First-principles data

We ran LAK on AlGeO3 (P-31m) (remark: doubtful: it includes the strain energy of another functional's geometry) and found that its formation energy from the elements is -2.53 eV/atom.
When KInSe (Cmcm) is calculated with GGA-PBEsol, the formation energy from the elements is -0.54 eV/atom.
When BaSrZn (P4/mmm) is calculated with PET-MAD-S 1.6 (machine-learned potential), the formation energy from the elements is -0.13 eV/atom.
We ran SevenNet-0 (machine-learned potential) on BaMn2NAs (I4mm) and found that its formation energy from the elements is -0.52 eV/atom.
When PdSe5 (P2/m) is calculated with PET-OMAD-S (machine-learned potential), the formation energy from the elements is -0.14 eV/atom.
When NiPtBi2 (P-3m1) is calculated with RPA@r2SCAN, the formation energy from the elements is -0.17 eV/atom.
When SrInGaSnO6 (R3) is calculated with MACE-MPA-0 (machine-learned potential), the formation energy from the elements is -2.06 eV/atom.
When ErPtP (F-43m) is calculated with r²SCAN (remark: doubtful: the run may have ended in a false, metastable or unconverged electronic or spin state), the formation energy from the elements is -0.90 eV/atom.
We ran rSCAN on KInS2 (P3m1) (remark: doubtful: it includes the strain energy of another functional's geometry) and found that its formation energy from the elements is -1.02 eV/atom.
We ran GGA-PBEsol on IrCu2Ga (P4/mmm) and found that its formation energy from the elements is -0.20 eV/atom.
We ran r²SCAN on InBiSnS (R3m) and found that its formation energy from the elements is -0.19 eV/atom.
We ran r²SCAN on GaInP2 (C2/m) and found that its formation energy from the elements is -0.29 eV/atom.
We ran LDA on SrLi2Te2 (I4/mmm) and found that its formation energy from the elements is -1.31 eV/atom.
When SnSi9 (Imm2) is calculated with LDA, the formation energy from the elements is 0.05 eV/atom.
When InGa4PBi4 (R3m) is calculated with optB88-vdW (remark: doubtful: it includes the strain energy of another functional's geometry), the formation energy from the elements is 0.04 eV/atom.
When Ga3AlAs3P (R3m) is calculated with HSE, the formation energy from the elements is -0.51 eV/atom.
When KAu2PSe4 (I222) is calculated with r²SCAN, the formation energy from the elements is -0.43 eV/atom.
We ran HSE on PbCd2Te3 (Pmn2_1) and found that its formation energy from the elements is -0.49 eV/atom.
When Rh2PtNiAl4 (R-3m) is calculated with MACE-MPA-0 (machine-learned potential), the formation energy from the elements is -0.92 eV/atom.
When SbAsO4 (I4_1/a) is calculated with r2SCAN+rVV10, the formation energy from the elements is -1.38 eV/atom.
When MgTi2C (R3m) is calculated with RPA@r2SCAN, the formation energy from the elements is -0.47 eV/atom.
We ran GGA-PBEsol on Ru2PtIn (I4/mmm) and found that its formation energy from the elements is 0.12 eV/atom.
We ran HSE on Ti5TaSb2 (P-4m2) and found that its formation energy from the elements is -0.37 eV/atom.
We ran MACE-MPA-0 (machine-learned potential) on Ge5SSe2Te2 (R3m) and found that its formation energy from the elements is -0.15 eV/atom.